First-principles data

With r²SCAN, we obtain for SrMg2P2 [P-3m1] a lattice vibrational free energy at 50 K of 41 meV per atom, a lattice vibrational free energy at 100 K of 38 meV per atom, a lattice vibrational free energy at 200 K of 25 meV per atom, a lattice vibrational free energy at 298 K of 2 meV per atom, a lattice vibrational free energy at 600 K of -111 meV per atom and a lattice vibrational free energy at 1000 K of -320 meV per atom. Calculations on Ba3 Mo2 O9 [R-3c] with r²SCAN yield a root-mean-square displacement of Ba along one axis at 298 K of 0.108 angstrom, a root-mean-square displacement of Mo along one axis at 298 K of 0.100 angstrom and a root-mean-square displacement of O along one axis at 298 K of 0.115 angstrom.